Simulation summary

Task: estimate the ωB97X-D3(BJ) result for the gas-phase oxidative addition of PH3 to PtCl2(CO)2 to form PtH(PH2)Cl2(CO)2.
Answer: Hirshfeld atomic charge on platinum in reactant 1 0.33 e, second reactant's reacting P–H bond length 1.42 Å, P–H Mayer bond order in the second reactant (reacting bond) 0.98 and Hirshfeld atomic charge q(P) in the second reactant 0.02 e